sodium lithium protactinium selenide (NaLiPaSe3) (P2_1/m, monoclinic) / r2SCAN+rVV10 / cell volume per atom: 25 Å3/atom
MgCr2Sb2(PO4)4 (P-1) / r2SCAN+U / cell volume per atom: 14 Å3/atom